Calculated properties

a single Ru adatom on two layers of pseudomorphic Rh on Cu(111) | transition-state theory on PBEsol (remark: not checked against measurements; a lower site may have been missed; the adatom is metastable, as it's lower once it enters or rearranges the surface; the adatom is partly embedded, or the surface buckles under it; probably depends on the cell's size; functionals disagree on its spin; the added element's arrangement is assumed; the prefactor is assumed, and may be tenfold off) | single-path hopping rate in the most favorable direction at 25 °C 2.4e+07 s⁻¹ | single-path hopping rate in the most favorable direction at 100 °C 3.7e+08 s⁻¹ | single-path hopping rate in the most favorable direction at 250 °C 9e+09 s⁻¹ | single-path hopping rate in the most favorable direction at 400 °C 5.6e+10 s⁻¹
H_1 on Rh(110) | transition-state theory on RPBE with PBEsol's prefactor (remark: the same calculation in r2SCAN+rVV10 missed its lab check on barriers) | single-path hopping rate in the most favorable direction at 25 °C 3.3e+10 s⁻¹ | single-path hopping rate in the most favorable direction at 100 °C 1.1e+11 s⁻¹ | single-path hopping rate in the most favorable direction at 250 °C 4.6e+11 s⁻¹
Hf_1 on Pd(111) | transition-state theory on RPBE with PBEsol's prefactor (remark: the same calculation in r2SCAN+rVV10 missed its lab check on barriers; the slab's magnetism may be an artefact; only a scale, as the barrier is under 3 kT) | single-path hopping rate in the most favorable direction at 100 °C 1.6e+11 s⁻¹ | single-path hopping rate in the most favorable direction at 250 °C 3.3e+11 s⁻¹ | single-path hopping rate in the most favorable direction at 400 °C 5e+11 s⁻¹